DFT results

compound & symmetry & functional & bulk modulus B$_0$ [GPa] & lab value \\
\hline
orthorhombic CaCe$_3$Se$_4$ & Cmmm, No. 65 & PBEsol & 67 & - \\
germanium-III & - & Tersoff (force field) & 33 & bulk modulus 76 GPa (Ge-III, st12, pressure derivative fixed at 5, compression) \\